At the PBE+D3(BJ) level, a neutral sulfur-on-selenium antisite defect in Pt3SeS5 (P3m1) (pure-element reservoirs, 36-atom supercell) shows a formation energy of -0.2 eV.
According to r2SCAN, a wurtzite indium(III) nitride(11-20) slab (slab thickness = 7.1 Å) has an ionization energy of 5.5 eV.
According to PBEsol, a (110)-oriented slab of YPtCd (with a thickness of about 8 Å) has a lattice constant a of 5.166 Å, a lattice constant b of 9.177 Å, a mean distance to the nearest neighbour of 2.849 Å and a height between the outermost atoms of 5.379 Å.
According to HSE06, a neutral sulfur vacancy (site 1 of 2) in Mo2S2SeTe (P3m1) (periodic cell with 24 atoms) (remark: doubtful) has a net spin moment of the cell of 0.500 μB and a largest spin moment on one atom of 0.157 μB.